Calculated properties

hydroxylated (0001) face of hexagonal wurtzite ZnO with OH in bridging positions at 5.6 groups per nm², reaction O-H* + RuO4 → O-RuO3(OH)*, 1.08 nm² supercell
functional: r²SCAN+rVV10
remark: this method missed its lab check on barriers; a higher saddle may lie on the way; includes a rearrangement of the surface; the path was followed in a higher electronic state; the polar slab has an unscreened field
ΔE‡ (from the adsorbed state): 0.23 eV

amorphous HfO2 with 6.7 OH per nm², H2 adsorbed on a full inhibitor layer of aniline (bound by aniline + OH* → C6H6N* + H2O; 4.2 per nm²), 1.19 nm² cell
functional: r²SCAN+rVV10
remark: one patch of a glass that a learned potential made
nearest-neighbour distance from the molecule's H to surface Hf: 2.86 Å
net Bader charge of the adsorbed molecule: -0.02 e